Simulation summary

| Compound | Space group | Case | observed | Functional | Calculated band gap [eV] |
|---|---|---|---|---|---|
| Al$_2$O$_3$ | C2/m, monoclinic | - | Al2O3 (phase not stated): band gap 8.8 eV | GW (G0W0 from PBEsol) | 7.24 |
| NaLaHfO$_4$ | P4/nmm, tetragonal | - | - | DD-PBE0 | 5.81 |
| CaInSI | R3m, rhombohedral | - | - | GW (G0W0 from r2SCAN) | 2.92 |
| Nb$_2$VRh | P4/mmm, tetragonal | +4.5% biaxial strain in the (001) plane, other dimensions held | - | DFT-LDA | 0.00 |
| CsAuF4 | Immm | - | - | DSH+SOC | 7.84 |
| Ir$_4$NiSi$_2$ | R-3m, rhombohedral | +4.5% biaxial strain in the (0001) plane, other dimensions held | - | LAK | 0.00 |
| NaAcSbH | P-6m2, hexagonal | - | - | DSH+SOC | 1.25 |
| Ni$_5$Al$_3$ | Cmmm, orthorhombic | +1% biaxial strain in the (010) plane | - | OFR2 | 0.00 |